Simulation summary

Calculations on Ir2MnAl (I4/mmm) with DFT (r2SCAN) yield a μ_0M (r2SCAN) of 0.86 T, a magnetic anisotropy field μ₀H_K calculated self-consistently with r²SCAN of -7.1 T, a theoretical limit of the maximum energy product (self-consistent r2SCAN) of 0 kJ/m³ and a self-consistent magnetic hardness factor κ at the r2SCAN level of 0.00.